BaMgPdZn [No. 8]; MACE-MPA-0 (machine-learned potential); V/N 27 Å^3/atom